Ruddlesden–Popper Ba3Zr2O7, partner: Ag(111), face: (0 0 1) / r2SCAN meta-GGA / r²SCAN adhesion energy per unit area on silver (111): 0.31 J/m^2 / r2SCAN wetting ratio with Ag(111): 0.17 / r²SCAN-calculated excess energy per unit area of the interface with Ag(111): 1.18 J/m^2
tetragonal BaO2 in I4/mmm / r2SCAN meta-GGA / r²SCAN adhesion energy per unit area on silver (111): 0.28 J/m^2 / r²SCAN-calculated excess energy per unit area of the interface with Ag(111): 0.97 J/m^2 / r2SCAN wetting ratio with Ag(111): 0.15
SrAl2Sb2O7 in R32, #155, partner: Ag(111), face: (0 0 1) / r2SCAN meta-GGA / r²SCAN adhesion energy per unit area on silver (111): 0.25 J/m^2 / r2SCAN wetting ratio with Ag(111): 0.14 / r²SCAN-calculated excess energy per unit area of the interface with Ag(111): 1.40 J/m^2
TaNbO4 in C2/m, #12, partner: Ag(111), face: (1 1 0) / r2SCAN meta-GGA / r²SCAN adhesion energy per unit area on silver (111): 0.64 J/m^2 / r2SCAN wetting ratio with Ag(111): 0.35 / r²SCAN-calculated excess energy per unit area of the interface with Ag(111): 1.37 J/m^2
Zn2SnSiN4 in Pmn21 / r2SCAN meta-GGA / r²SCAN adhesion energy per unit area on silver (111): 0.86 J/m^2 / r²SCAN-calculated excess energy per unit area of the interface with Ag(111): 1.26 J/m^2 / r2SCAN wetting ratio with Ag(111): 0.47
BaZnO2 in P3121, #152 / r2SCAN meta-GGA / r²SCAN adhesion energy per unit area on silver (111): 0.55 J/m^2 / r²SCAN-calculated excess energy per unit area of the interface with Ag(111): 1.19 J/m^2 / r2SCAN wetting ratio with Ag(111): 0.30
LiGeS2 in P-1 / r2SCAN meta-GGA / r²SCAN adhesion energy per unit area on silver (111): 0.28 J/m^2 / r²SCAN-calculated excess energy per unit area of the interface with Ag(111): 0.84 J/m^2 / r2SCAN wetting ratio with Ag(111): 0.15
Sc6SeO12 in R-3, #148, partner: Ag(111), face: (0 0 1) / r2SCAN meta-GGA / r²SCAN adhesion energy per unit area on silver (111): 0.86 J/m^2